Computed values

SrSiV2O8 (#147), (10-10) surface, 13.8 Å slab by DFT (PBEsol) → calculated energy gap 2.71 eV
Mg2Cd3S3Te2 (#160), (11-20) surface, 8.5 Å slab by sX-LDA → calculated energy gap 2.01 eV
SrPb2Se3 (#12) by HSE06 hybrid DFT → calculated energy gap 1.54 eV
YScIn2N4 (P4mm), (110) surface, 9.4 Å film by HSE06 hybrid DFT → calculated energy gap 1.64 eV
Sc4ZrAg (#123) by HSE06 hybrid DFT → calculated energy gap 0.00 eV
PdZn5 (Amm2), (010) surface, 4.2 Å film by HSE06 hybrid DFT → calculated energy gap 0.00 eV
RuPtZnAl (#216), (110) surface, 8.5 Å slab by HSE06 hybrid DFT → calculated energy gap 0.00 eV
RhNbO4 (P2/c), (010) surface, 5.7 Å film by HSE06 hybrid DFT → calculated energy gap 2.68 eV
Sr3Rh4Zn2 (#12) by MS-PBEl → calculated energy gap 0.00 eV
TiSnSe4 (#13), atomically thin sheet, 1 ML by r2SCAN+D3(BJ) → calculated energy gap 0.61 eV
Hf5W (Cmmm) by HSE06 hybrid DFT → calculated energy gap 0.00 eV
Ti4CoSn (#124), (101) surface, 6.0 Å slab by r2SCAN+rVV10 → calculated energy gap 0.00 eV